Computed values

| formula | space group | system | functional | nearest-neighbor distance averaged over all atoms [angstrom] | slab thickness between the outermost nuclei [angstrom] | shortest interatomic contact [angstrom] |
|---|---|---|---|---|---|---|
| ordered NbAs0.5P0.5 | Imm2 | (1 0 0) facet, slab thickness = 10.1 Å | PBEsol | 2.485 | 8.644 | 2.367 |
| Cd2ZnS3 | I-4m2 | (1 0 0) facet, slab thickness = 4.1 Å | PBE | 2.377 | 2.385 | 2.268 |